According to MACE-MPA-0 (machine-learned potential), AlCuCo (F-43m, no. 216) ((111) in-plane biaxial strain of +0.5%) has a volume of 14.3 Å3/atom.
According to rev-vdW-DF2, NbWSe₄ (P-6m2, no. 187) has a mass per unit volume of 7.718 g/cm3, a mean nearest-neighbour distance of 2.576 Å, a lattice parameter along the a axis of 3.374 Å, a length of lattice vector c of 12.93 Å and an average Nb-site bond length (6 nearest neighbors) of 2.593 Å.
According to r²SCAN, cubic perovskite PTO (remark: doubtful) has an average electron effective mass of 0.72 m0.
According to PBE, TaSi3C4 (P3m1) (+3% uniaxial strain along [11-20]) has a volume of 11.6 Å3/atom.
At the MACE-MPA-0 (machine-learned potential) level, NiPtGeSi (Pmn2₁, no. 31) (uniaxially strained by -1.5% along [010]) shows a volume of 14.5 Å3/atom.
At the LDA level, MoWS₃Se (Cm, no. 8) ([001], [010] shear strain component = +6.75%) shows a calculated minimum direct band gap of 1.536 eV.
According to PBE, SnZnCdO₄ (Pmc2₁, no. 26) has a formation energy per atom of -1.36 eV atom⁻¹.
According to PBEsol, GeSi₇ (R3, no. 146) ((0001) in-plane biaxial strain of -0.5%) has a lattice parameter along the a axis of 9.364 Å, a length of lattice vector c of 5.765 Å, a mass per unit volume of 3.064 g/cm3, a mean nearest-neighbour distance of 2.352 Å, a minimum distance from Si to its nearest neighbors of 2.339 Å and a distance from silicon to the furthest atom in its first coordination sphere of 2.418 Å.